DFT results

NiAu5Cu6 in Cmmm, (010) surface, slab thickness = 5.8 Å by PBEsol => calculated band gap 0.0 eV
YIrGa in Pnma, (001) surface, slab thickness = 11.5 Å by SCAN+rVV10 => work function 3.1 eV
Ge4C in R-3m by PBEsol => bulk modulus 87 GPa
U2PdS4 in Fdd2 by PBEsol+SOC (remark: doubtful: the moment doesn't fit the electron count, so bands are partly filled on this k-mesh) => largest spin moment on one atom 1.615 μB, largest orbital moment on one atom, in size 2.099 μB
W2MoS5Te in P3m1, neutral vacant Mo site, supercell of 36 atoms by HSE06+D3(BJ) (remark: doubtful) => net spin moment of the cell 1.996 μB
CdZn2S3 in R3m, (11-20) surface, slab thickness = 3.9 Å by HISS => calculated smallest direct gap 4.169 eV
NbW2MoCo8 in P3m1, neutral antisite Mo on the W sublattice (next to 12 Co, 1 Nb and 3 W), 36-atom cell, chemical potentials of the pure elements by PBEsol => formation energy 0.1 eV
Sc3Hf3MnTeSe in P-6 by PBEsol+DMFT => largest lasting moment of a d shell in the paramagnet 0.539 μB, largest instantaneous moment of a d shell 1.976 μB, mass enhancement of the quasiparticles 1.158
monoclinic La2MnNiO6, (010) surface, slab thickness = 8.1 Å by PBEsol => surface energy 1.3 J/m²
Cu8Pt3 in C2/m by PET-OMat-S (machine-learned potential) => formation energy -0.1 eV per atom
MnNiSn in F-43m, (110) surface, 4.1 Å film by r²SCAN+rVV10 => density of states within about 0.2 eV of the Fermi level 0.705 states/eV per atom, largest spin moment on one atom 4.081 μB
Hf2ZrS4Se2 in C2 by PET-MAD-S 1.6+D3(BJ) (machine-learned potential) (remark: without LO-TO splitting) => highest zone-center phonon frequency 310 cm⁻¹